Simulation summary

orthorhombic MoPd2Pt2W (Pmm2) | mBEEF | near-Fermi-level density of states (DOS, window half-width ≈ 0.4 eV) 0.563 states/eV per atom
K2AgVCl6 (P-3m1) | r2SCAN (remark: doubtful: the run may have ended in a false, metastable or unconverged electronic or spin state) | near-Fermi-level density of states (DOS, window half-width ≈ 0.4 eV) 0.329 states/eV per atom | spin polarization near E_F 99.07 % | highest spin magnetic moment among all atomic sites 1.890 Bohr magnetons
YbP (Fm-3m) | PBEsol | near-Fermi-level density of states (DOS, window half-width ≈ 0.4 eV) 4.872 states/eV per atom
orthorhombic NbRu2Zn (Immm) | AM05 | near-Fermi-level density of states (DOS, window half-width ≈ 0.4 eV) 0.825 states/eV per atom
Ba9In4N (P-1), neutral Ba-on-In antisite, 28-atom cell | PBEsol | near-Fermi-level density of states (DOS, window half-width ≈ 0.4 eV) 0.935 states/eV per atom
orthorhombic CoRb2Se2 (Ibam), neutral vacant selenium site, supercell size: 30 atoms | PBEsol (remark: not the ground state) | near-Fermi-level density of states (DOS, window half-width ≈ 0.4 eV) 0.634 states/eV per atom | spin polarization near E_F -76.14 % | net μ_spin per cell 16 Bohr magnetons | highest spin magnetic moment among all atomic sites 2.143 Bohr magnetons
triclinic CGe15 (P1), neutral vacant germanium site (site 11 of 15), supercell size: 32 atoms | LDA | near-Fermi-level density of states (DOS, window half-width ≈ 0.4 eV) 0.187 states/eV per atom
gersdorffite-P213 (nickel arsenic sulfide), neutral vacant sulfur site, supercell size: 24 atoms | r2SCAN | near-Fermi-level density of states (DOS, window half-width ≈ 0.4 eV) 0.476 states/eV per atom